{"formula": "(110) Fe2PtPdNi2 surface", "sg": "P4/mmm, tetragonal", "case": "5.6 Å thin film", "xc": "DFT (r2SCAN)", "D(E) averaged from about 0.2 eV below to about 0.2 eV above E_F [states/eV per atom]": 0.835, "largest atomic spin magnetic moment [μ_B]": 3.345}
{"formula": "marcasite-type RuN2", "xc": "TM", "D(E) averaged from about 0.2 eV below to about 0.2 eV above E_F [states/eV per atom]": 0.343}